Compound; Symmetry; System; Theory; Remark; Result
Ir8Mg; -; slab cut parallel to the (110) plane, ≈12-Å-thick layer, film plane {100} in the underlying cubic frame, outermost Ir exchanged for Co; DFT-PBEsol; -; net spin moment 0.6 μB per atom
NiV5(010) slab; Cmmm; slab thickness = 6.0 Å; hybrid DFT (HSE06); doubtful: it includes the strain energy of another functional's geometry; surface formation energy 3.3 J m-2